Computed values

Q: What does RPBE//r2SCAN+rVV10 give for the reaction RuCpEt(CO)2 → Ru(C5H5)Et(CO)* + CO* (RuCpEt(CO)2 = dicarbonyl(cyclopentadienyl)(ethyl)ruthenium) on clean TiN(100) (supercell area of 1.16 nm²) (remark: not checked against measurements)?
A: The reaction energy (from the separated reactants to the adsorbed products, with the surface annealed) is 1.06 eV.

Q: What does rev-vdW-DF2//r2SCAN+rVV10 give for the reaction MoCl5 → MoCl4* + Cl* on hydroxylated m-HfO<sub>2</sub>(-111) (2.3 terminal OH/nm², 2.3 bridging OH/nm²) (supercell area of 1.31 nm²) (remark: r2SCAN+rVV10 missed its lab check on barriers; a higher saddle may lie on the way; an unconfirmed saddle; includes a rearrangement of the surface; other bonds change too; the saddle covers only part of the step; the saddle may be that of another motion)?
A: The activation barrier (from the adsorbed state) is 0.31 eV.